First-principles data

| formula | space group | case | theory | remark | result |
|---|---|---|---|---|---|
| ordered CuCl0.75Br0.25 | P3m1, No. 156 | under uniaxial strain of +2.4% in the [1-100] direction | PBEsol | - | E_strained − E_unstrained 0.930 meV per atom |
| CdMg2ZnTe4 | P-42m, No. 111 | under uniaxial strain of -1% in the [100] direction | PBEsol | - | E_strained − E_unstrained 0.263 meV per atom; axial stress under uniaxial loading (tensile positive) -0.240 GPa |
| BaPbSr2Hf4O12 | I4/mmm, No. 139 | +1% (001) biaxial strain | PBE | - | E_strained − E_unstrained 2.928 meV per atom; mean in-plane stress (negative in compression) 3.471 GPa |
| cubic Ba2BiTaO6 | Fm-3m | +1% biaxial strain in the (110) plane | PBEsol | - | E_strained − E_unstrained 1.896 meV per atom; mean in-plane stress (negative in compression) 2.038 GPa |
| 2H-tin(IV) sulfide | P-3m1, No. 164 | strained +2.25% in shear between [11-20] and [0001] | MACE-MPA-0+D3(BJ) (machine-learned potential) | - | E_strained − E_unstrained 0.464 meV per atom; shearing stress 0.296 GPa |
| RbKAs2F12 | P-1, No. 2 | (001) in-plane biaxial strain of +1.6%, no out-of-plane cell relaxation | PBEsol | - | E_strained − E_unstrained 0.764 meV per atom; mean in-plane stress (negative in compression) 0.479 GPa |
| KTiSe2 | R3m, No. 160 | -4.5% (0001) biaxial strain | PET-OMat-S (machine-learned potential) | - | E_strained − E_unstrained 27.44 meV per atom; mean in-plane stress (negative in compression) -4.010 GPa |
| SiC3 | P-4m2, No. 115 | (001) in-plane biaxial strain of +4.5%, no out-of-plane cell relaxation | PET-MAD-S 1.6+D3(BJ) (machine-learned potential) | - | E_strained − E_unstrained 62.45 meV per atom; mean in-plane stress (negative in compression) 25.84 GPa |
| Ruddlesden-Popper Ba2ZrO4 | I4/mmm, No. 139 | uniaxially strained by +3% along [110], zero transverse strain | PET-OMAD-S+D3(BJ) (machine-learned potential) | - | E_strained − E_unstrained 8.840 meV per atom; axial stress under uniaxial loading (tensile positive) 5.555 GPa |
| Fe3Ni4 | C2/m | -2% biaxial strain in the (100) plane | EAM (force field) | - | E_strained − E_unstrained 11.75 meV per atom; mean in-plane stress (negative in compression) -9.278 GPa |
| ZrAu4 | Pnma, No. 62 | strained +1.12% in shear between [100] and [010] | MACE-MPA-0 (machine-learned potential) | - | E_strained − E_unstrained 0.231 meV per atom; shearing stress 0.360 GPa |
| AuInSn3 | Cc, No. 9 | +0.5% (100) biaxial strain | revPBE | doubtful | E_strained − E_unstrained 0.307 meV per atom |
| anatase titania | I41/amd, No. 141 | under uniaxial strain of +1% in the [001] direction | PET-OMAD-S (machine-learned potential) | - | E_strained − E_unstrained 0.383 meV per atom; axial stress under uniaxial loading (tensile positive) 1.090 GPa |
| rubidium hydroxide (RbOH) | P21/m, No. 11 | (001) in-plane biaxial strain of +1.6%, no out-of-plane cell relaxation | PET-OMAD-S (machine-learned potential) | - | E_strained − E_unstrained 1.447 meV per atom; mean in-plane stress (negative in compression) 0.841 GPa |
| Ti4VCN4 | Immm, No. 71 | +1.6% (001) biaxial strain | GFN1-xTB (tight binding) | - | E_strained − E_unstrained 6.058 meV per atom; mean in-plane stress (negative in compression) 6.701 GPa |
| Co6Pd | C2/m | -3% biaxial strain in the (100) plane, other dimensions held | PBEsol | doubtful | E_strained − E_unstrained 34.53 meV per atom |